First-principles data

DFT (LDA) gives a (0001)-oriented film of Co5 Ru2 (slab thickness ca. 14 Å, Miller indices {111} in the underlying cubic lattice, Ir substitution at the outermost Ru positions) a DOS near EF (about ±0.2 eV) of 1.397 states/eV per atom, a spin polarization near EF of -33.79 % and a highest spin magnetic moment among all atomic sites of 1.686 μ_B. DFT (LDA) gives the (110) facet of Co1 K2 Pd2 S4 (#69) (7.9 Å slab) a DOS near EF (about ±0.2 eV) of 0.655 states/eV per atom, a spin polarization near EF of -83.96 % and a highest spin magnetic moment among all atomic sites of 1.430 μ_B. SOGGA gives the (0001) facet of Co9 Nb2 Ta1 (#166) (6.2 Å slab) a DOS near EF (about ±0.2 eV) of 1.091 states/eV per atom, a spin polarization near EF of -69.43 % and a highest spin magnetic moment among all atomic sites of 0.973 μ_B. r2SCAN+D3(BJ) predicts that a freestanding sheet of Pt1 Te6 V2 (#12) (thickness of 2 layers) has a DOS near EF (about ±0.2 eV) of 0.541 states/eV per atom, a spin polarization near EF of 48.16 % and a highest spin magnetic moment among all atomic sites of 1.855 μ_B.